Calculated properties

At the GGA-PBEsol level, interstitial O next to a vacancy of Al in Al3Zr (space group I4/mmm) (vacancy on the 4e Al site, D023 structure) (remark: not checked against measurements) shows a formation energy relative to that of O's most stable site (extreme Al-rich limit, where a native defect costs no energy) of 2.41 eV, a formation energy relative to that of O's most stable site (extreme Zr-rich limit, where a native defect costs no energy) of 0.92 eV and a formation energy relative to that of O's most stable site (chemical potentials midway between their two extremes) of 1.36 eV.